First-principles data

Compound & Space group & Functional & E$_f$ [eV/atom] \\
\hline
KNdN$_4$H$_8$ & C2/c & DFT (r2SCAN) & -0.57 \\
BiYbBa$_2$Na$_3$Sb$_2$ & Amm2 & r²SCAN+rVV10 & -0.96 \\
Zn$_5$Au$_4$Ag & P4/mmm & DFT (r2SCAN) & -0.18 \\
CrV$_7$ & I4/mmm & DFT (r2SCAN) & 0.02 \\
NiRuP & F-43m & DFT (r2SCAN) & -0.59 \\
Al$_2$Fe$_3$Si$_3$ & P$\bar{1}$ & DFT (r2SCAN) & -0.29 \\
Cu3Sn(PO4)4 & Pm & DFT (r2SCAN) & -1.76 \\
Ni$_2$ThLa & P2$_1$/m & DFT (r2SCAN) & -0.35 \\
In$_2$NiY$_6$ & P$\bar{6}$2m & DFT (r2SCAN) & -0.42 \\
Ti$_7$Br$_{16}$ & P2$_1$/c & r²SCAN+U+rVV10 & -1.44 \\
Sn$_3$RhBa$_3$ & C2/m & DFT (r2SCAN) & -0.71 \\
CuSbAsO6 & C2/c & DFT (r2SCAN) & -1.21 \\
CoBa$_2$N$_2$ & I4/mmm & DFT (r2SCAN) & -0.57 \\
GaCuNa$_2$F$_7$ & C2/c & r²SCAN+U & -2.70 \\
HfFe4Cu & F-43m & DFT (r2SCAN) & 0.00 \\
KTlTe5 & Cm & r²SCAN+rVV10 & -0.38 \\